Simulation summary

Task: estimate the HISS result for interstitial tungsten (W_i) in monoclinic hafnium oxide (M_tot = 1 μ_B at q = +3, M_tot = 0 μ_B at q = +2) (remark: the host also self-traps holes; such barriers missed their lab check, and real ones can be far lower).
Answer: nonradiative hole capture barrier in the Marcus approximation, charge state +2 before capture 2.33 eV

Task: estimate the r2SCAN meta-GGA result for a boron-for-silicon substitution paired with an oxygen-for-nitrogen substitution (B_Si–O_N) in beta-silicon nitride in P63/m (3-fold Si-coordinated N site, mean distance 1.73 Å, total magnetic moment 0 μB for q = 0 and 1 μB for q = -1) (remark: one charge is never the lowest (negative U); from an extrapolated curve; such barriers missed their lab check, and real ones can be far lower).
Answer: Marcus barrier for conduction-band electron capture by the 0 charge state 0.22 eV

Task: estimate the HSE06 hybrid DFT result for a substitutional iridium dopant (Ir_Si) in silicon (Si) (M_tot = 1 μ_B at q = 0, M_tot = 0 μ_B at q = -1) (remark: such barriers missed their lab check, and real ones can be far lower).
Answer: Marcus barrier for conduction-band electron capture by the 0 charge state 0.00 eV and nonradiative hole capture barrier in the Marcus approximation, charge state -1 before capture 0.98 eV

Task: estimate the HISS result for a phosphorus-for-selenium substitution (P_Se) in zinc selenide (ZnSe) (M_tot = 1 μ_B at q = 0, M_tot = 0 μ_B at q = -1) (remark: from an extrapolated curve; such barriers missed their lab check, and real ones can be far lower).
Answer: Marcus barrier for conduction-band electron capture by the 0 charge state 1.64 eV, classical barrier for hole capture at charge state -1 (configuration-coordinate diagram) 0.02 eV and nonradiative hole capture barrier in the Marcus approximation, charge state -1 before capture 0.00 eV

Q: What does HISS give for a sulfur-for-carbon substitution paired with a carbon interstitial (S_C–C_i) in 4H-silicon carbide (C site with quasi-cubic stacking, spin magnetic moments of 1 μB in the +3 charge state and 0 μB in the +2 charge state, with the +2 state in a metastable atomic configuration) (remark: the pair isn't bound at some charges; such barriers missed their lab check, and real ones can be far lower)?
A: The nonradiative hole capture barrier in the Marcus approximation, charge state +2 before capture is 0.02 eV.

Q: What does r2SCAN meta-GGA give for S on O's site next to a vacancy of O in β-Ga2O3 in C2/m (on the O site with 3 Ga neighbours at a mean 1.91 Å and the O site with 3 Ga neighbours at a mean 1.91 Å, net spin 1 μB at charge +1 and 0 μB at charge 0, in a metastable form at charge 0) (remark: one charge is never the lowest (negative U); the host also self-traps holes; such barriers missed their lab check, and real ones can be far lower)?
A: The nonradiative hole capture barrier in the Marcus approximation, charge state 0 before capture is 0.13 eV.

Q: What does HISS give for a sulfur-for-oxygen substitution paired with interstitial hydrogen (S_O–H_i) in quartz (silica) in P3221 (total spin moment of 1 μB in the 0 charge state and 0 μB in the -1 charge state, with a metastable structure in the 0 charge state) (remark: one charge is never the lowest (negative U); one vibration describes it poorly; such barriers missed their lab check, and real ones can be far lower)?
A: The Marcus barrier for conduction-band electron capture by the 0 charge state is 1.30 eV and the nonradiative hole capture barrier in the Marcus approximation, charge state -1 before capture is 2.14 eV.

Q: What does r2SCAN meta-GGA give for a tin-for-gallium substitution paired with a vacant arsenic site (Sn_Ga–Va_As) in gallium arsenide (GaAs) (total spin moment of 1 μB in the +1 charge state and 0 μB in the 0 charge state, with a metastable structure in the +1 charge state) (remark: one charge is never the lowest (negative U); one vibration describes it poorly; from an extrapolated curve; such barriers missed their lab check, and real ones can be far lower)?
A: The Marcus barrier for conduction-band electron capture by the +1 charge state is 0.03 eV, the classical barrier for hole capture at charge state 0 (configuration-coordinate diagram) is 0.02 eV and the nonradiative hole capture barrier in the Marcus approximation, charge state 0 before capture is 0.02 eV.

Task: estimate the DD-r²SCAN result for a palladium-for-zirconium substitution (Pd_Zr) in monoclinic zirconia (M_tot = 0 μ_B at q = -2, M_tot = 1 μ_B at q = -3) (remark: such barriers missed their lab check, and real ones can be far lower).
Answer: Marcus barrier for conduction-band electron capture by the -2 charge state 0.01 eV

Q: What does HISS give for W on Al's site in wurtzite AlN in P63mc (net spin 1 μB at charge +2 and 2 μB at charge +1) (remark: such barriers missed their lab check, and real ones can be far lower)?
A: The nonradiative hole capture barrier in the Marcus approximation, charge state +1 before capture is 0.86 eV.

Q: What does r2SCAN meta-GGA give for a beryllium-for-gallium substitution paired with a magnesium-for-gallium substitution (Be_Ga–Mg_Ga) in gallium nitride (GaN) (M_tot = 1 μ_B at q = +1, M_tot = 0 μ_B at q = 0) (remark: one charge is never the lowest (negative U); the spin is unsure; one charge would lose its carrier to a band; from an extrapolated curve; such barriers missed their lab check, and real ones can be far lower)?
A: The Marcus barrier for conduction-band electron capture by the +1 charge state is 0.47 eV, the classical barrier for hole capture at charge state 0 (configuration-coordinate diagram) is 0.31 eV and the nonradiative hole capture barrier in the Marcus approximation, charge state 0 before capture is 0.32 eV.

Task: estimate the r2SCAN meta-GGA result for an aluminum-for-gallium substitution paired with a vacant zinc site (Al_Ga–Va_Zn) in IGZO (InGaZnO4) in P2/m (cation-ordered structure, total magnetic moment 1 μB for q = -1 and 0 μB for q = -2) (remark: one charge is never the lowest (negative U); from an extrapolated curve; such barriers missed their lab check, and real ones can be far lower).
Answer: Marcus barrier for conduction-band electron capture by the -1 charge state 0.52 eV, classical barrier for hole capture at charge state -2 (configuration-coordinate diagram) 0.02 eV and nonradiative hole capture barrier in the Marcus approximation, charge state -2 before capture 0.01 eV

Q: What does HSE06 hybrid DFT give for interstitial platinum (Pt_i) in α-alumina in R-3c (M_tot = 1 μ_B at q = +3, M_tot = 0 μ_B at q = +2) (remark: the same atoms are lower as another defect; such barriers missed their lab check, and real ones can be far lower)?
A: The Marcus barrier for conduction-band electron capture by the +3 charge state is 2.22 eV, the classical barrier for hole capture at charge state +2 (configuration-coordinate diagram) is 0.28 eV and the nonradiative hole capture barrier in the Marcus approximation, charge state +2 before capture is 0.20 eV.

Task: estimate the DD-r²SCAN result for a chromium-for-titanium substitution (Cr_Ti) in anatase (titanium dioxide) (M_tot = 1 μ_B at q = +3, M_tot = 2 μ_B at q = +2) (remark: the same atoms are lower as another defect; the spin is unsure; the carrier changes its orbital on the way; the host also self-traps holes; such barriers missed their lab check, and real ones can be far lower).
Answer: nonradiative hole capture barrier in the Marcus approximation, charge state +2 before capture 0.02 eV